Calculated properties

Compound, Space group, Theory, Result
Ag2Rh2Mg3, "Cmmm, #65", r2SCAN, free-carrier plasma frequency 5.50 eV; r.m.s. Fermi speed 7.95 ×10⁵ m/s; λ × ρ_0 13.5 ×10⁻¹⁶ Ω m²; minimum plasma energy ħω_p 5.36 eV; highest plasma frequency ω_p in any direction 5.60 eV; electrical resistivity times electron mean free path (ρ·λ) for transport along the best axis 12.5 ×10⁻¹⁶ Ω m²
FeV5(PO4)6, P1, r2SCAN+U, electron density-of-states effective mass 18 m_e; CB effective density of states at 300 K 1.9e+21 cm⁻³; energy separation to the next conduction band of the same spin 0.84 eV; ΔE from CBM to opposite-spin CBM 0.04 eV; effective hole mass 27 m_e; hole DOS effective mass 12 m_e
VO(PO4), C2/m, r2SCAN+rVV10, m_h* along b 1.7 m_e; hole band mass in a direction inclined at 4° to [001] 1.8 m_e; effective mass of holes at 4° to the bc-plane normal 8.8 m_e
Tl4Ba3O9, R3, r2SCAN, electron band mass 0.30 m_e
Fr2CO3·3H2O, "P2/c, #13", r2SCAN, distance to the convex hull 0.0 meV/atom; calculated density 4.56 g/cm^3; ΔE_f with SOC -1.385 eV per atom
Ag2Pt2O7, Fd-3m, r2SCAN, platinum site moment 0.14 Bohr magnetons
BiLi2NaBr6, "R3, #146", r2SCAN shifted to the HSE06 gap+SOC, energy at which direct absorption first reaches 1 per micrometre 3.14 eV; calculated absorption edge offset above E_g 0.02 eV; energy at which direct absorption first reaches 10 per micrometre 3.25 eV; optical absorption coefficient for vertical transitions at a wavelength of 589 nm 0.00 per μm; η_max of an ideal 0.5 μm thick solar cell (direct transitions only) 3.2 %
Co7Na4O14, "P-6, #174", r2SCAN+U, heat of formation -1.37 eV per atom